Cs2AgGaF6 (Fm-3m)
functional: r²SCAN
magnetic moment: 0.00 μB per atom

orthorhombic InHgBa (Imm2)
functional: r²SCAN
magnetic moment: 0.00 μB per atom